When RuLaPO (#129) is calculated with DFT-r2SCAN (remark: metallic, and in good metals electrons carry most of the heat), the B/G is 2.13, the longitudinal speed of sound is 5.22 km s⁻¹, the shear sound velocity is 2.80 km s⁻¹, the average speed of sound is 3.13 km s⁻¹, the Debye temperature T$_{D}$ is 359 K and the minimum phonon thermal conductivity is 0.90 W/m·K.
We ran DFT-r2SCAN on AuAg$_{3}$Sc$_{2}$ (#99) (remark: metallic, and in good metals electrons carry most of the heat) and found that its B/G is 2.42, its longitudinal speed of sound is 4.24 km s⁻¹, its shear sound velocity is 2.19 km s⁻¹, its average speed of sound is 2.45 km s⁻¹, its Debye temperature T$_{D}$ is 276 K and its minimum phonon thermal conductivity is 0.69 W/m·K.
We ran r2SCAN+rVV10 on ZnRb$_{2}$GeSe$_{4}$ (#121) and found that its B/G is 1.68, its longitudinal speed of sound is 3.25 km s⁻¹, its shear sound velocity is 1.87 km s⁻¹, its average speed of sound is 2.08 km s⁻¹, its Debye temperature T$_{D}$ is 205 K and its minimum phonon thermal conductivity is 0.43 W/m·K.
When WPb$_{2}$O$_{5}$ (#12) is calculated with DFT-r2SCAN, the B/G is 2.16, the longitudinal speed of sound is 2.66 km s⁻¹, the shear sound velocity is 1.43 km s⁻¹, the average speed of sound is 1.59 km s⁻¹, the Debye temperature T$_{D}$ is 182 K and the minimum phonon thermal conductivity is 0.45 W/m·K.
We ran DFT-r2SCAN on beta-BaB$_{4}$O$_{7}$ and found that its B/G is 1.37, its longitudinal speed of sound is 8.69 km s⁻¹, its shear sound velocity is 5.28 km s⁻¹, its average speed of sound is 5.84 km s⁻¹, its Debye temperature T$_{D}$ is 839 K and its minimum phonon thermal conductivity is 2.5 W/m·K.
We ran DFT-r2SCAN on Cu$_{2}$Sc$_{6}$O (#14) (remark: metallic, and in good metals electrons carry most of the heat) and found that its B/G is 1.77, its longitudinal speed of sound is 6.05 km s⁻¹, its shear sound velocity is 3.43 km s⁻¹, its average speed of sound is 3.82 km s⁻¹, its Debye temperature T$_{D}$ is 432 K and its minimum phonon thermal conductivity is 1.0 W/m·K.
When Al$_{3}$Mo$_{2}$Ti$_{4}$ (#12) is calculated with DFT-r2SCAN (remark: metallic, and in good metals electrons carry most of the heat), the B/G is 2.23, the longitudinal speed of sound is 6.47 km s⁻¹, the shear sound velocity is 3.43 km s⁻¹, the average speed of sound is 3.83 km s⁻¹, the Debye temperature T$_{D}$ is 453 K and the minimum phonon thermal conductivity is 1.2 W/m·K.
When Ti6PtSb (Pm-3) is calculated with DFT-r2SCAN (remark: metallic, and in good metals electrons carry most of the heat), the B/G is 1.95, the longitudinal speed of sound is 5.65 km s⁻¹, the shear sound velocity is 3.12 km s⁻¹, the average speed of sound is 3.47 km s⁻¹, the Debye temperature T$_{D}$ is 405 K and the minimum phonon thermal conductivity is 1.0 W/m·K.
When In$_{3}$Mg$_{5}$ (#69) is calculated with DFT-r2SCAN (remark: metallic, and in good metals electrons carry most of the heat), the B/G is 2.13, the longitudinal speed of sound is 4.19 km s⁻¹, the shear sound velocity is 2.25 km s⁻¹, the average speed of sound is 2.51 km s⁻¹, the Debye temperature T$_{D}$ is 265 K and the minimum phonon thermal conductivity is 0.61 W/m·K.
When CuSc$_{6}$Se$_{2}$ (#189) is calculated with DFT-r2SCAN (remark: metallic, and in good metals electrons carry most of the heat), the B/G is 1.68, the longitudinal speed of sound is 5.61 km s⁻¹, the shear sound velocity is 3.23 km s⁻¹, the average speed of sound is 3.59 km s⁻¹, the Debye temperature T$_{D}$ is 394 K and the minimum phonon thermal conductivity is 0.92 W/m·K.
We ran DFT-r2SCAN on Ag$_{6}$SbAsS$_{6}$ (#146) and found that its B/G is 3.30, its longitudinal speed of sound is 2.84 km s⁻¹, its shear sound velocity is 1.32 km s⁻¹, its average speed of sound is 1.49 km s⁻¹, its Debye temperature T$_{D}$ is 157 K and its minimum phonon thermal conductivity is 0.38 W/m·K.
When Mg5Ga2Bi (I4/mcm) is calculated with DFT-r2SCAN (remark: metallic, and in good metals electrons carry most of the heat), the B/G is 3.52, the longitudinal speed of sound is 3.14 km s⁻¹, the shear sound velocity is 1.43 km s⁻¹, the average speed of sound is 1.61 km s⁻¹, the Debye temperature T$_{D}$ is 170 K and the minimum phonon thermal conductivity is 0.42 W/m·K.